Crystal	Theory	Remark	Result
ZnCdSe (68.75% Zn)–CdS heterointerface on a (001) CdS₀.₈₁₂₅Se₀.₁₈₇₅ substrate	HSE06 with spin–orbit coupling	-	electron barrier from Zn₀.₆₈₇₅Cd₀.₃₁₂₅Se into CdS -0.320 eV; hole barrier from Zn₀.₆₈₇₅Cd₀.₃₁₂₅Se into CdS 0.594 eV; calculated E_g(Zn₀.₆₈₇₅Cd₀.₃₁₂₅Se) 1.80 eV; calculated E_g(CdS) 2.07 eV
InGaAs (25% In)–In₀.₆₈₇₅Ga₀.₃₁₂₅As₀.₂₅P₀.₇₅ heterointerface on a (001) In₀.₂₅Ga₀.₇₅As substrate	HSE06 with spin–orbit coupling	-	electron barrier from In₀.₂₅Ga₀.₇₅As into In₀.₆₈₇₅Ga₀.₃₁₂₅As₀.₂₅P₀.₇₅ 0.148 eV; hole barrier from In₀.₂₅Ga₀.₇₅As into In₀.₆₈₇₅Ga₀.₃₁₂₅As₀.₂₅P₀.₇₅ 0.288 eV; calculated E_g(In₀.₂₅Ga₀.₇₅As) 0.883 eV; calculated E_g(In₀.₆₈₇₅Ga₀.₃₁₂₅As₀.₂₅P₀.₇₅) 1.32 eV
InGaAs (87.5% In)–InP heterointerface on a (001) In₀.₆₂₅Al₀.₃₇₅As substrate	HSE06 with spin–orbit coupling	-	electron barrier from In₀.₈₇₅Ga₀.₁₂₅As into InP 0.459 eV; hole barrier from In₀.₈₇₅Ga₀.₁₂₅As into InP 0.487 eV; calculated E_g(In₀.₈₇₅Ga₀.₁₂₅As) 0.362 eV; calculated E_g(InP) 1.31 eV
β-Ga2O3/β-Al1.5In0.5O3 on β-Ga2O3(001)	a dielectric-dependent hybrid with spin–orbit coupling	-	electron barrier from β-Ga₂O₃ into β-Al₁.₅In₀.₅O₃ 0.813 eV; calculated E_g(β-Ga₂O₃) 5.04 eV; calculated E_g(β-Al₁.₅In₀.₅O₃) 6.11 eV
InAs–AlAsSb (43.75% Sb) heterointerface on a (001) InAs substrate	HSE06 with spin–orbit coupling	-	electron barrier from InAs into AlAs₀.₅₆₂₅Sb₀.₄₃₇₅ 1.01 eV; hole barrier from InAs into AlAs₀.₅₆₂₅Sb₀.₄₃₇₅ -0.0152 eV; calculated E_g(InAs) 0.300 eV; calculated E_g(AlAs₀.₅₆₂₅Sb₀.₄₃₇₅) 1.29 eV
SrZrO₃–SrHfO₃ heterointerface on a (001) SrHfO₃ substrate	a dielectric-dependent hybrid with spin–orbit coupling	this method failed a lab check: barrier for electrons	electron barrier from SrZrO₃ into SrHfO₃ 0.536 eV
InAlAs (18.75% In)–AlGaSb (6.25% Al) heterointerface on a (001) In₀.₆₂₅Al₀.₃₇₅As substrate	HSE06 with spin–orbit coupling	-	electron barrier from In₀.₁₈₇₅Al₀.₈₁₂₅As into Al₀.₀₆₂₅Ga₀.₉₃₇₅Sb 0.149 eV; hole barrier from In₀.₁₈₇₅Al₀.₈₁₂₅As into Al₀.₀₆₂₅Ga₀.₉₃₇₅Sb -1.12 eV; calculated E_g(In₀.₁₈₇₅Al₀.₈₁₂₅As) 1.68 eV; calculated E_g(Al₀.₀₆₂₅Ga₀.₉₃₇₅Sb) 0.708 eV
InGaAs (50% In)–Al₀.₅Ga₀.₅As₀.₂₅Sb₀.₇₅ heterointerface on a (001) In₀.₃₇₅Al₀.₆₂₅As substrate	HSE06 with spin–orbit coupling	-	electron barrier from In₀.₅Ga₀.₅As into Al₀.₅Ga₀.₅As₀.₂₅Sb₀.₇₅ 0.825 eV; hole barrier from In₀.₅Ga₀.₅As into Al₀.₅Ga₀.₅As₀.₂₅Sb₀.₇₅ -0.453 eV; calculated E_g(In₀.₅Ga₀.₅As) 0.703 eV; calculated E_g(Al₀.₅Ga₀.₅As₀.₂₅Sb₀.₇₅) 1.08 eV
NaNb0.75Sb0.25O3/BaTiO3 on SrTiO3(001)	a dielectric-dependent hybrid with spin–orbit coupling	this method failed a lab check: barrier for electrons	electron barrier from NaNb₀.₇₅Sb₀.₂₅O₃ into BaTiO₃ 0.0758 eV
AlGaAs (31.25% Al)–ZnSe heterointerface on a (110) GaAs₀.₆₂₅P₀.₃₇₅ substrate	HSE06 with spin–orbit coupling	this method failed a lab check: barrier for electrons	electron barrier from Al₀.₃₁₂₅Ga₀.₆₈₇₅As into ZnSe -0.232 eV
In₀.₈₇₅Ga₀.₁₂₅As₀.₄₃₇₅P₀.₅₆₂₅–InGaP (87.5% In) heterointerface on a (001) In₀.₂₅Ga₀.₇₅As substrate	HSE06 with spin–orbit coupling	-	electron barrier from In₀.₈₇₅Ga₀.₁₂₅As₀.₄₃₇₅P₀.₅₆₂₅ into In₀.₈₇₅Ga₀.₁₂₅P 0.199 eV; hole barrier from In₀.₈₇₅Ga₀.₁₂₅As₀.₄₃₇₅P₀.₅₆₂₅ into In₀.₈₇₅Ga₀.₁₂₅P 0.301 eV; calculated E_g(In₀.₈₇₅Ga₀.₁₂₅As₀.₄₃₇₅P₀.₅₆₂₅) 0.962 eV; calculated E_g(In₀.₈₇₅Ga₀.₁₂₅P) 1.46 eV
InGaSb (18.75% In)–In₀.₀₆₂₅Al₀.₉₃₇₅As₀.₅₆₂₅Sb₀.₄₃₇₅ heterointerface on a (001) GaSb substrate	HSE06 with spin–orbit coupling	-	electron barrier from In₀.₁₈₇₅Ga₀.₈₁₂₅Sb into In₀.₀₆₂₅Al₀.₉₃₇₅As₀.₅₆₂₅Sb₀.₄₃₇₅ 0.228 eV; hole barrier from In₀.₁₈₇₅Ga₀.₈₁₂₅Sb into In₀.₀₆₂₅Al₀.₉₃₇₅As₀.₅₆₂₅Sb₀.₄₃₇₅ 0.631 eV; calculated E_g(In₀.₁₈₇₅Ga₀.₈₁₂₅Sb) 0.425 eV; calculated E_g(In₀.₀₆₂₅Al₀.₉₃₇₅As₀.₅₆₂₅Sb₀.₄₃₇₅) 1.28 eV
Si0.90625Ge0.09375/Si0.40625Ge0.59375 on Si0.75Ge0.25(001)	HSE06 with spin–orbit coupling	-	electron barrier from Si₀.₉₀₆₂₅Ge₀.₀₉₃₇₅ into Si₀.₄₀₆₂₅Ge₀.₅₉₃₇₅ 0.296 eV; hole barrier from Si₀.₉₀₆₂₅Ge₀.₀₉₃₇₅ into Si₀.₄₀₆₂₅Ge₀.₅₉₃₇₅ -0.449 eV; calculated E_g(Si₀.₉₀₆₂₅Ge₀.₀₉₃₇₅) 0.986 eV; calculated E_g(Si₀.₄₀₆₂₅Ge₀.₅₉₃₇₅) 0.834 eV
In0.75Ga0.25As/AlSb on GaSb(001)	HSE06 with spin–orbit coupling	-	electron barrier from In₀.₇₅Ga₀.₂₅As into AlSb 1.39 eV; hole barrier from In₀.₇₅Ga₀.₂₅As into AlSb -0.123 eV; calculated E_g(In₀.₇₅Ga₀.₂₅As) 0.194 eV; calculated E_g(AlSb) 1.46 eV
InAs–Al₀.₅₆₂₅Ga₀.₄₃₇₅As₀.₁₈₇₅Sb₀.₈₁₂₅ heterointerface on a (001) InP substrate	HSE06 with spin–orbit coupling	-	electron barrier from InAs into Al₀.₅₆₂₅Ga₀.₄₃₇₅As₀.₁₈₇₅Sb₀.₈₁₂₅ 1.15 eV; hole barrier from InAs into Al₀.₅₆₂₅Ga₀.₄₃₇₅As₀.₁₈₇₅Sb₀.₈₁₂₅ -0.333 eV; calculated E_g(InAs) 0.319 eV; calculated E_g(Al₀.₅₆₂₅Ga₀.₄₃₇₅As₀.₁₈₇₅Sb₀.₈₁₂₅) 1.13 eV
InGaN (12.5% In)–GaN heterointerface on a (10−10) Al₀.₃₇₅Ga₀.₆₂₅N substrate	HSE06 with spin–orbit coupling	-	electron barrier from In₀.₁₂₅Ga₀.₈₇₅N into GaN 0.352 eV; calculated E_g(In₀.₁₂₅Ga₀.₈₇₅N) 2.86 eV; calculated E_g(GaN) 3.35 eV
In0.3125Al0.6875Sb/In0.3125Al0.6875As0.25Sb0.75 on In0.3125Al0.6875Sb(001)	HSE06 with spin–orbit coupling	-	electron barrier from In₀.₃₁₂₅Al₀.₆₈₇₅Sb into In₀.₃₁₂₅Al₀.₆₈₇₅As₀.₂₅Sb₀.₇₅ -0.304 eV; hole barrier from In₀.₃₁₂₅Al₀.₆₈₇₅Sb into In₀.₃₁₂₅Al₀.₆₈₇₅As₀.₂₅Sb₀.₇₅ 0.0227 eV; calculated E_g(In₀.₃₁₂₅Al₀.₆₈₇₅Sb) 1.34 eV; calculated E_g(In₀.₃₁₂₅Al₀.₆₈₇₅As₀.₂₅Sb₀.₇₅) 1.06 eV
GaAs0.3125Sb0.6875/In0.1875Al0.8125As on In0.25Ga0.75As(001)	HSE06 with spin–orbit coupling	-	electron barrier from GaAs₀.₃₁₂₅Sb₀.₆₈₇₅ into In₀.₁₈₇₅Al₀.₈₁₂₅As 0.00845 eV; hole barrier from GaAs₀.₃₁₂₅Sb₀.₆₈₇₅ into In₀.₁₈₇₅Al₀.₈₁₂₅As 1.21 eV; calculated E_g(GaAs₀.₃₁₂₅Sb₀.₆₈₇₅) 0.727 eV; calculated E_g(In₀.₁₈₇₅Al₀.₈₁₂₅As) 1.95 eV
GaSb–InAlAs (6.25% In) heterointerface on a (001) In₀.₅₃₅Al₀.₄₆₅As substrate	HSE06 with spin–orbit coupling	-	electron barrier from GaSb into In₀.₀₆₂₅Al₀.₉₃₇₅As -0.247 eV; hole barrier from GaSb into In₀.₀₆₂₅Al₀.₉₃₇₅As 1.25 eV; calculated E_g(GaSb) 0.650 eV; calculated E_g(In₀.₀₆₂₅Al₀.₉₃₇₅As) 1.65 eV
InGaAs (18.75% In)–InAlP (50% In) heterointerface on a (001) GaAs substrate	HSE06 with spin–orbit coupling	-	electron barrier from In₀.₁₈₇₅Ga₀.₈₁₂₅As into In₀.₅Al₀.₅P 0.324 eV; hole barrier from In₀.₁₈₇₅Ga₀.₈₁₂₅As into In₀.₅Al₀.₅P 0.841 eV; calculated E_g(In₀.₁₈₇₅Ga₀.₈₁₂₅As) 1.03 eV; calculated E_g(In₀.₅Al₀.₅P) 2.20 eV
In0.3125Ga0.6875As/Al0.5625Ga0.4375As0.5Sb0.5 on In0.375Al0.625As(001)	HSE06 with spin–orbit coupling	-	electron barrier from In₀.₃₁₂₅Ga₀.₆₈₇₅As into Al₀.₅₆₂₅Ga₀.₄₃₇₅As₀.₅Sb₀.₅ 0.933 eV; hole barrier from In₀.₃₁₂₅Ga₀.₆₈₇₅As into Al₀.₅₆₂₅Ga₀.₄₃₇₅As₀.₅Sb₀.₅ -0.184 eV; calculated E_g(In₀.₃₁₂₅Ga₀.₆₈₇₅As) 0.719 eV; calculated E_g(Al₀.₅₆₂₅Ga₀.₄₃₇₅As₀.₅Sb₀.₅) 1.47 eV
Hg₀.₃₇₅Zn₀.₆₂₅S₀.₂₅Te₀.₇₅–MgS heterointerface on a (110) ZnSe₀.₅₅Te₀.₄₅ substrate	HSE06 with spin–orbit coupling	-	electron barrier from Hg₀.₃₇₅Zn₀.₆₂₅S₀.₂₅Te₀.₇₅ into MgS 0.732 eV; hole barrier from Hg₀.₃₇₅Zn₀.₆₂₅S₀.₂₅Te₀.₇₅ into MgS 2.33 eV; calculated E_g(Hg₀.₃₇₅Zn₀.₆₂₅S₀.₂₅Te₀.₇₅) 0.994 eV; calculated E_g(MgS) 4.05 eV
SiGe (96.875% Ge)–SiGe (56.25% Ge) heterointerface on a (001) Si₀.₅Ge₀.₅ substrate	HSE06 with spin–orbit coupling	-	electron barrier from Si₀.₀₃₁₂₅Ge₀.₉₆₈₇₅ into Si₀.₄₃₇₅Ge₀.₅₆₂₅ -0.179 eV; hole barrier from Si₀.₀₃₁₂₅Ge₀.₉₆₈₇₅ into Si₀.₄₃₇₅Ge₀.₅₆₂₅ 0.426 eV; calculated E_g(Si₀.₀₃₁₂₅Ge₀.₉₆₈₇₅) 0.719 eV; calculated E_g(Si₀.₄₃₇₅Ge₀.₅₆₂₅) 0.966 eV
In₀.₃₇₅Ga₀.₆₂₅As₀.₈₁₂₅Sb₀.₁₈₇₅–Al₀.₀₆₂₅Ga₀.₉₃₇₅As₀.₁₂₅Sb₀.₈₇₅ heterointerface on a (001) InP substrate	HSE06 with spin–orbit coupling	-	electron barrier from In₀.₃₇₅Ga₀.₆₂₅As₀.₈₁₂₅Sb₀.₁₈₇₅ into Al₀.₀₆₂₅Ga₀.₉₃₇₅As₀.₁₂₅Sb₀.₈₇₅ 0.732 eV; hole barrier from In₀.₃₇₅Ga₀.₆₂₅As₀.₈₁₂₅Sb₀.₁₈₇₅ into Al₀.₀₆₂₅Ga₀.₉₃₇₅As₀.₁₂₅Sb₀.₈₇₅ -0.494 eV; calculated E_g(In₀.₃₇₅Ga₀.₆₂₅As₀.₈₁₂₅Sb₀.₁₈₇₅) 0.505 eV; calculated E_g(Al₀.₀₆₂₅Ga₀.₉₃₇₅As₀.₁₂₅Sb₀.₈₇₅) 0.743 eV
In₀.₃₇₅Ga₀.₆₂₅As₀.₀₆₂₅Sb₀.₉₃₇₅–InAlAs (81.25% In) heterointerface on a (001) In₀.₁₂₅Al₀.₈₇₅Sb substrate	HSE06 with spin–orbit coupling	-	electron barrier from In₀.₃₇₅Ga₀.₆₂₅As₀.₀₆₂₅Sb₀.₉₃₇₅ into In₀.₈₁₂₅Al₀.₁₈₇₅As -0.423 eV; hole barrier from In₀.₃₇₅Ga₀.₆₂₅As₀.₀₆₂₅Sb₀.₉₃₇₅ into In₀.₈₁₂₅Al₀.₁₈₇₅As 0.533 eV; calculated E_g(In₀.₃₇₅Ga₀.₆₂₅As₀.₀₆₂₅Sb₀.₉₃₇₅) 0.246 eV; calculated E_g(In₀.₈₁₂₅Al₀.₁₈₇₅As) 0.356 eV
GaPSb (6.25% Sb)–AlGaP (43.75% Al) heterointerface on a (001) AlAs₀.₀₆₂₅P₀.₉₃₇₅ substrate	HSE06 with spin–orbit coupling	-	electron barrier from GaP₀.₉₃₇₅Sb₀.₀₆₂₅ into Al₀.₄₃₇₅Ga₀.₅₆₂₅P -0.261 eV; hole barrier from GaP₀.₉₃₇₅Sb₀.₀₆₂₅ into Al₀.₄₃₇₅Ga₀.₅₆₂₅P 0.466 eV; calculated E_g(GaP₀.₉₃₇₅Sb₀.₀₆₂₅) 1.97 eV; calculated E_g(Al₀.₄₃₇₅Ga₀.₅₆₂₅P) 2.18 eV
Al0.1875Ga0.8125N/In0.25Ga0.75N on GaN(0001)	HSE06 with spin–orbit coupling	-	electron barrier from Al₀.₁₈₇₅Ga₀.₈₁₂₅N into In₀.₂₅Ga₀.₇₅N -0.867 eV; calculated E_g(Al₀.₁₈₇₅Ga₀.₈₁₂₅N) 3.57 eV; calculated E_g(In₀.₂₅Ga₀.₇₅N) 2.30 eV
InGaAs (56.25% In)–GaAsSb (37.5% Sb) heterointerface on a (001) InP substrate	HSE06 with spin–orbit coupling	-	electron barrier from In₀.₅₆₂₅Ga₀.₄₃₇₅As into GaAs₀.₆₂₅Sb₀.₃₇₅ 0.378 eV; hole barrier from In₀.₅₆₂₅Ga₀.₄₃₇₅As into GaAs₀.₆₂₅Sb₀.₃₇₅ -0.342 eV; calculated E_g(In₀.₅₆₂₅Ga₀.₄₃₇₅As) 0.601 eV; calculated E_g(GaAs₀.₆₂₅Sb₀.₃₇₅) 0.637 eV
InAs/AlAs0.25Sb0.75 on AlAs0.25Sb0.75(001)	HSE06 with spin–orbit coupling	-	electron barrier from InAs into AlAs₀.₂₅Sb₀.₇₅ 1.23 eV; hole barrier from InAs into AlAs₀.₂₅Sb₀.₇₅ -0.0662 eV; calculated E_g(InAs) 0.307 eV; calculated E_g(AlAs₀.₂₅Sb₀.₇₅) 1.47 eV
In0.5625Al0.1875Ga0.25As/In0.25Ga0.75As0.25Sb0.75 on InP(001)	HSE06 with spin–orbit coupling	-	electron barrier from In₀.₅₆₂₅Al₀.₁₈₇₅Ga₀.₂₅As into In₀.₂₅Ga₀.₇₅As₀.₂₅Sb₀.₇₅ 0.340 eV; hole barrier from In₀.₅₆₂₅Al₀.₁₈₇₅Ga₀.₂₅As into In₀.₂₅Ga₀.₇₅As₀.₂₅Sb₀.₇₅ -0.818 eV; calculated E_g(In₀.₅₆₂₅Al₀.₁₈₇₅Ga₀.₂₅As) 0.882 eV; calculated E_g(In₀.₂₅Ga₀.₇₅As₀.₂₅Sb₀.₇₅) 0.403 eV
AlAs–InGaP (12.5% In) heterointerface on a (110) AlAs₀.₀₆₂₅P₀.₉₃₇₅ substrate	HSE06 with spin–orbit coupling	-	electron barrier from AlAs into In₀.₁₂₅Ga₀.₈₇₅P 0.584 eV; hole barrier from AlAs into In₀.₁₂₅Ga₀.₈₇₅P 0.129 eV; calculated E_g(AlAs) 1.45 eV; calculated E_g(In₀.₁₂₅Ga₀.₈₇₅P) 2.16 eV
ZnSTe (50% Te)–InAlP (12.5% In) heterointerface on a (110) GaAs₀.₇₁P₀.₂₉ substrate	HSE06 with spin–orbit coupling	this method failed a lab check: barrier for electrons	electron barrier from ZnS₀.₅Te₀.₅ into In₀.₁₂₅Al₀.₈₇₅P -0.496 eV